Cu₄Au₃Ga [Immm] was studied in r2SCAN, where its ε2 at 3 eV excluding the intraband (Drude) term equals 9.7 and its ε2 at 5 eV excluding the intraband (Drude) term equals 5.4.

Pd₃AgB [Pm3̄m] was studied in r2SCAN, where its ε2 at 0.5 eV excluding the intraband (Drude) term equals 35, its ε2 at 0.75 eV excluding the intraband (Drude) term equals 37, its ε2 at 1 eV excluding the intraband (Drude) term equals 50, its ε2 at 1.25 eV excluding the intraband (Drude) term equals 42, its ε2 at 1.5 eV excluding the intraband (Drude) term equals 34 and its ε2 at 2 eV excluding the intraband (Drude) term equals 31.

Within r2SCAN, BaInGe [P3m1] is found to have an ε2 at 3 eV excluding the intraband (Drude) term of 13 and an ε2 at 5 eV excluding the intraband (Drude) term of 7.6.

Ba₂Mg₁₅In₂ [R3̄m] was studied in r2SCAN, where its ε2 at 3 eV excluding the intraband (Drude) term equals 6.3 and its ε2 at 5 eV excluding the intraband (Drude) term equals 1.4.